Crystal & Symmetry & Case & Functional & Remark & Result \\
\hline
Cd4S3Se & R3m & +2% biaxial strain in the (0001) plane & Stillinger-Weber (force field) & - & strain energy Es 8.106 meV per atom; mean biaxial stress (tension positive) 2.478 GPa \\
W₃MoO₁₂ & No. 107 & -0.8% axial strain in the [001] direction & DFT-r2SCAN & - & strain energy Es 0.542 meV per atom; longitudinal stress in uniaxial tension (+) or compression (−) -1.252 GPa \\
SnGeO₄ & - & two-dimensional structure, uniaxial strain of +0.8% parallel to the shortest primitive vector & DFT-PBEsol & - & strain energy Es 0.633 meV per atom; uniaxial stress (tension positive) 1.071 N/m \\
alpha-MgCl₂ & - & ε_biax = +3% in the (0001) plane, all other strains zero & PET-OMat-S+D3(BJ) (machine-learned potential) & - & strain energy Es 10.48 meV per atom; mean biaxial stress (tension positive) 2.374 GPa \\
HfZr₃N₄ & No. 12 & +2.4% axial strain in the [010] direction & SevenNet-0 (machine-learned potential) & - & strain energy Es 4.978 meV per atom; longitudinal stress in uniaxial tension (+) or compression (−) 5.507 GPa \\
WSTe & No. 164 & ε_biax = -2.25% in the (0001) plane & SevenNet-0+D3(BJ) (machine-learned potential) & - & strain energy Es 12.04 meV per atom; mean biaxial stress (tension positive) -4.702 GPa \\
Co₃Pt₂Si₁₀ & No. 139 & ε_biax = -0.5% in the (100) plane & PET-OMat-S (machine-learned potential) & - & strain energy Es 0.576 meV per atom; mean biaxial stress (tension positive) -1.279 GPa \\
NaFeO₂ & No. 12 & -2% axial strain in the [001] direction & PET-OMat-S (machine-learned potential) & doubtful & strain energy Es 2.445 meV per atom; longitudinal stress in uniaxial tension (+) or compression (−) -3.663 GPa \\